First-principles data

Within r2SCAN+rVV10, ordered Sn0.125Si0.875 (space group P-43m) is found to have a magnetization M of 0.00 μB/atom.

RbIn3S5 (space group P2/m) was studied in HSE06 hybrid DFT, where its magnetization M equals 0.00 μB/atom.

Within r2SCAN meta-GGA, GeOZr3 (space group Cmcm) is found to have a magnetization M of 0.00 μB/atom.

Sr3Ru2O7 (space group I4/mmm) was studied in r2SCAN meta-GGA (remark: the magnetic order is undecided), where its magnetization M equals 0.34 μB/atom.

O14SrTa8 (space group Pbam) was studied in r2SCAN meta-GGA, where its magnetization M equals 0.00 μB/atom.

Within r2SCAN meta-GGA, O3-type NaCrS2 (space group R-3m) (remark: the magnetic order is undecided) is found to have a magnetization M of 0.75 μB/atom.

IrNa2Sr6 (space group Fm-3m) was studied in r2SCAN meta-GGA (remark: the magnetic order is undecided), where its magnetization M equals 0.04 μB/atom.

Within r2SCAN+rVV10, AgCd2GaTe4 (space group Cm) is found to have a magnetization M of 0.00 μB/atom.

Within HSE06+D3, rhenium ditelluride (space group P-1) is found to have a magnetization M of 0.00 μB/atom.

Within r2SCAN meta-GGA, Ge2MgNi2 (space group I4/mmm) is found to have a magnetization M of 0.00 μB/atom.

Within r2SCAN+rVV10, F5HfRb (space group P2_1/c) is found to have a magnetization M of 0.00 μB/atom.

Within r2SCAN meta-GGA, BiCaO5Ta (space group Pbca) is found to have a magnetization M of 0.00 μB/atom.

Cu2SSe2Sn (space group Cc) was studied in HSE06 hybrid DFT, where its magnetization M equals 0.00 μB/atom.

Hf2ZrCo9 (space group R-3m) was studied in r2SCAN meta-GGA, where its magnetization M equals 0.93 μB/atom.

Within r2SCAN meta-GGA, AgLaO3 (space group Pnma) is found to have a magnetization M of 0.00 μB/atom.

Pb3SnTe4 (space group R3m) was studied in r2SCAN+rVV10, where its magnetization M equals 0.00 μB/atom.